First-principles data

Ga2STe2 (space group C2/m); r2SCAN+D3(BJ); mean atomic volume: 30.2 Å^3/atom
Y2Ag2MgGa2 (space group P-1), C2/m order; r²SCAN; mean atomic volume: 21.2 Å^3/atom
ZnFeIr<sub>2</sub> (space group Fm-3m); SOGGA; mean atomic volume: 13.1 Å^3/atom
Cs<sub>3</sub>RhF<sub>6</sub> (space group R-3); PET-MAD-S 1.6 (machine-learned potential); mean atomic volume: 21.2 Å^3/atom